When the aqueous equilibrium [Fe(C5H7O2)(H2O)4]²⁺ + C5H7O2⁻ ⇌ [Fe(C5H7O2)2(H2O)2]⁺ + 2 H2O (ligand, in any protonation state: acetylacetonate) is calculated with PBE0-D3(BJ)/SMD//B3LYP-D4 with 12 explicit outer waters (remark: the same calculation in ωB97M-V/SMD missed its lab check; the method's mean absolute error on like measurements is 3.3 log units), the log10 of the complex formation constant at 25 °C is 11.6.

When [Ce(H2O)8]3+ + C6H15NO3 = [Ce(C6H15NO3)(H2O)5]3+ + 3 H2O (aqueous) (ligand, in any protonation state: triethanolamine) is calculated with ωB97M-V/SMD//B3LYP-D4 with 12 explicit outer waters (remark: this method missed its lab check; the method's mean absolute error on like measurements is 2.5 log units), the log10 of the complex formation constant at 25 °C is 6.5 and the ΔrG⦵(25 °C) is -37.0 kJ mol⁻¹.

When the aqueous equilibrium [Bi(C2H3N3)(H2O)7]³⁺ + C2H3N3 ⇌ [Bi(C2H3N3)2(H2O)6]³⁺ + H2O (ligand, in any protonation state: 1,2,4-triazole) is calculated with ωB97M-V/C-PCM//B3LYP-D4 with no outer waters (remark: the same calculation in ωB97M-V/SMD missed its lab check), the log10 of the complex formation constant at 25 °C is 4.4.

When [Fe(NH2OH)(H2O)5]²⁺(aq) + NH2OH(aq) ⇌ [Fe(NH2OH)2(H2O)4]²⁺(aq) + H2O (ligand, in any protonation state: hydroxylamine) is calculated with PBE0-D3(BJ)/SMD//B3LYP-D4 with no outer waters (remark: the same calculation in ωB97M-V/SMD missed its lab check; the method's mean absolute error on like measurements is 10.0 log units), the log10 of the complex formation constant at 25 °C is 3.6.

We ran ωB97M-V/SMD//B3LYP-D4 with 12 explicit outer waters plus a DLPNO-CCSD(T) correction found without them on the ligand substitution reaction [Ir(H2O)6]³⁺ + C2H3N3 → [Ir(C2H3N3)(H2O)5]³⁺ + H2O in water (ligand, in any protonation state: 1,2,4-triazole) (remark: the same calculation in ωB97M-V/SMD missed its lab check; the method's mean absolute error on like measurements is 2.3 log units) and found that its log10 of the complex formation constant at 25 °C is 12.3.

We ran PBE0-D3(BJ)/SMD//B3LYP-D4 with no outer waters on the formation of [Cd(C2O4)2(H2O)2]²⁻ from [Cd(C2O4)(H2O)4] and C2O4²⁻ with release of 2 H2O in aqueous solution (ligand, in any protonation state: oxalate) (remark: the same calculation in ωB97M-V/SMD missed its lab check; the method's mean absolute error on like measurements is 10.0 log units) and found that its log10 of the complex formation constant at 25 °C is 8.9.

We ran PBE0-D3(BJ)/SMD//B3LYP-D4 with 12 explicit outer waters on the reaction of [VO(H2O)5]²⁺ with C2O4²⁻ in water to give [VO(C2O4)(H2O)3] and 2 H2O (ligand, in any protonation state: oxalate) (remark: the same calculation in ωB97M-V/SMD missed its lab check; the method's mean absolute error on like measurements is 3.3 log units; a structure keeps a stray imaginary mode) and found that its log10 of the complex formation constant at 25 °C is 12.4.

When the complexation of [Ce(H2O)8]³⁺ by C2H4O7P2⁴⁻ in aqueous solution, forming [Ce(C2H4O7P2)(H2O)4]⁻ and releasing 4 H2O (ligand, in any protonation state: 1-hydroxyethane-1,1-diphosphonate) is calculated with ωB97M-V/C-PCM//B3LYP-D4 with no outer waters (remark: the same calculation in ωB97M-V/SMD missed its lab check), the log10 of the complex formation constant at 25 °C is 50.7.